| Formula | Space group | Case | Theory | Result | measured |
|---|---|---|---|---|---|
| ordered Mg<sub>0.8</sub>Zn<sub>0.2</sub>O | I4/m | - | r2SCAN meta-GGA | density 4.30 g/cm³; energy above competing phases 17 meV/atom; cohesive energy 4.94 eV/atom | - |
| calcium nitride | C2/m | - | r2SCAN meta-GGA | density 2.88 g/cm³; energy above competing phases 39 meV/atom; cohesive energy 4.09 eV/atom | Ca3N2 (γ): density 2.63 g/cm³ (X-ray) |
| Nb2In | I4/mmm | - | r2SCAN meta-GGA | density 8.59 g/cm³; energy above competing phases 43 meV/atom; cohesive energy 5.14 eV/atom; states at Fermi level 0.68 per eV per atom | - |
| In<sub>32</sub>P<sub>31</sub>S | P-43m | - | r²SCAN+rVV10 | density 4.72 g/cm³; energy above competing phases 16 meV/atom; cohesive energy 3.44 eV/atom; states at Fermi level 0.10 per eV per atom | - |
| Hf<sub>4</sub>C<sub>2</sub>N | C2/m | - | r2SCAN meta-GGA | density 12.86 g/cm³; energy above competing phases 96 meV/atom; cohesive energy 7.69 eV/atom; states at Fermi level 0.31 per eV per atom | - |
| antimony trisulfide | P2<sub>1</sub>/c | - | r²SCAN+rVV10 | density 4.32 g/cm³; energy above competing phases 34 meV/atom; cohesive energy 3.25 eV/atom | Sb2S3 (Pnma): cohesive energy 3.12 eV per atom (heats of formation); Sb2S3 (stibnite, Pnma): density 4.627 g/cm³ |
| Ca<sub>3</sub>CdO<sub>4</sub> | Cmmm | - | r2SCAN meta-GGA | density 4.55 g/cm³; energy above competing phases 1 meV/atom; cohesive energy 5.07 eV/atom | - |
| HfTiInN | P-3m1 | - | r2SCAN meta-GGA | density 9.46 g/cm³; energy above competing phases 15 meV/atom; cohesive energy 5.72 eV/atom; states at Fermi level 0.41 per eV per atom | - |
| Hf3Co2Zn3 | Cmcm | - | r2SCAN meta-GGA | density 10.98 g/cm³; energy above competing phases 181 meV/atom; cohesive energy 4.27 eV/atom; states at Fermi level 0.63 per eV per atom | - |
| Co<sub>4</sub>Pt | I4/m | - | r²SCAN+rVV10 | density 12.19 g/cm³; energy above competing phases 59 meV/atom; cohesive energy 5.25 eV/atom; states at Fermi level 0.93 per eV per atom | - |
| BaCu<sub>2</sub>O<sub>2</sub> | I4<sub>1</sub>/amd | - | DFT (PBEsol) | density 6.14 g/cm³; energy above competing phases 4 meV/atom | - |
| KSr<sub>2</sub>ScSi<sub>2</sub>O<sub>8</sub> | P-3m1 | - | r2SCAN meta-GGA | density 3.89 g/cm³; energy above competing phases 15 meV/atom; cohesive energy 6.12 eV/atom | - |
| PdCuH | P4/nmm | - | r2SCAN meta-GGA | density 9.55 g/cm³; energy above competing phases 63 meV/atom; cohesive energy 3.47 eV/atom; states at Fermi level 0.23 per eV per atom | - |
| 1T-TiTe2 | P-3m1 | - | optB86b-vdW | density 6.33 g/cm³; energy above competing phases -28 meV/atom; states at Fermi level 0.52 per eV per atom | density 6.26 g/cm³ (CdI2 type, X-ray diffraction) |
| AlGeTe<sub>3</sub> | P-31m | - | r2SCAN meta-GGA | density 5.11 g/cm³; energy above competing phases 5 meV/atom; cohesive energy 3.16 eV/atom | - |
| Ba17MnCr12S36 | P1 | - | HSE06 hybrid DFT | density 4.42 g/cm³; energy above competing phases 58 meV/atom | - |
| barium manganese fluoride | Cmc2<sub>1</sub> | - | r²SCAN+U | density 4.66 g/cm³; energy above competing phases -5 meV/atom | density 4.72 g/cm³ (orthorhombic, direct measurement) |
| ordered Mg<sub>0.25</sub>Cd<sub>0.75</sub>S | P-43m | - | r2SCAN meta-GGA | density 4.12 g/cm³; energy above competing phases 11 meV/atom; cohesive energy 3.11 eV/atom | - |
| Nb<sub>2</sub>BeGe | P2<sub>1</sub>/m | - | r2SCAN meta-GGA | density 7.55 g/cm³; energy above competing phases -42 meV/atom; cohesive energy 5.64 eV/atom; states at Fermi level 0.22 per eV per atom | - |
| AgZn<sub>2</sub>AlSe<sub>4</sub> | I-42m | - | r2SCAN meta-GGA | density 5.11 g/cm³; energy above competing phases 10 meV/atom; cohesive energy 3.22 eV/atom | - |
| Hf2MoTl | P4/mmm | - | r2SCAN meta-GGA | density 13.51 g/cm³; energy above competing phases -44 meV/atom; cohesive energy 5.23 eV/atom; states at Fermi level 0.53 per eV per atom | - |
| Na<sub>3</sub>Au<sub>3</sub>Bi<sub>2</sub> | R-3m | - | r²SCAN+rVV10 | density 8.92 g/cm³; energy above competing phases 22 meV/atom; cohesive energy 2.80 eV/atom; states at Fermi level 0.04 per eV per atom | - |
| Sc6FeAs2 | P-62m | - | r2SCAN meta-GGA | density 4.39 g/cm³; energy above competing phases 24 meV/atom; cohesive energy 4.58 eV/atom; states at Fermi level 0.77 per eV per atom | - |
| Zr15VSi16 | Cm | - | r2SCAN meta-GGA | density 5.57 g/cm³; energy above competing phases 36 meV/atom; cohesive energy 6.07 eV/atom; states at Fermi level 0.28 per eV per atom | - |
| monoclinic praseodymium titanate | - | - | HSE06 hybrid DFT | density 5.91 g/cm³; energy above competing phases -20 meV/atom | - |
| Sr2Sb | R-3m | - | vdW-DF3-opt2 | density 3.48 g/cm³; energy above competing phases 234 meV/atom; states at Fermi level 1.30 per eV per atom | - |
| TlO(OH) | Pmn2<sub>1</sub> | - | r2SCAN meta-GGA | density 8.72 g/cm³; energy above competing phases 0 meV/atom; cohesive energy 3.41 eV/atom | - |
| NbSn | Pnma | - | r2SCAN meta-GGA | density 8.12 g/cm³; energy above competing phases 222 meV/atom; cohesive energy 4.79 eV/atom; states at Fermi level 0.70 per eV per atom | - |
| Ti<sub>4</sub>Fe<sub>2</sub>As<sub>3</sub> | Amm2 | spin-paired calculation | r2SCAN meta-GGA | density 6.88 g/cm³; cohesive energy 4.72 eV/atom; states at Fermi level 0.86 per eV per atom | - |
| K<sub>4</sub>SrU<sub>3</sub>O<sub>12</sub> | Im-3m | - | r2SCAN meta-GGA | density 5.80 g/cm³; energy above competing phases -9 meV/atom; cohesive energy 5.82 eV/atom | - |
| Mg3BN3 | P63/mmc | - | r2SCAN meta-GGA | density 2.41 g/cm³; energy above competing phases 16 meV/atom; cohesive energy 4.71 eV/atom | density 2.39 g/cm³ (hexagonal, Mg3BN3(I), low-pressure phase) |
| FeBi<sub>2</sub> | I4/mcm | - | r2SCAN meta-GGA | density 10.98 g/cm³; energy above competing phases 360 meV/atom; cohesive energy 2.72 eV/atom; states at Fermi level 0.51 per eV per atom | - |